With DFT (r2SCAN), we obtain for Hf3Ti2MoN6 in Pm, monoclinic (-1.6% biaxial strain in the (010) plane) a d_max from N to its first coordination shell of 2.273 Å and a strain perpendicular to the (010) plane of 1.122 %.
With optB88-vdW, we obtain for PbGe3S4 in Pm, monoclinic (on the lattice of PbGe3Se4) a calculated band gap of 1.28 eV.